{"compound": "IrF5I + HI → IrF4I2 + HF (gas-phase protonolysis)", "method": "ωB97X-D3(BJ)", "remark": "a species has a lower, rearranged form", "Ir-I distance (new bond in the first product) [Å]": 2.55, "Ir-I Mayer bond order (new bond in the first product)": 0.87, "Hirshfeld charge on the Ir in the first product [e]": 0.41}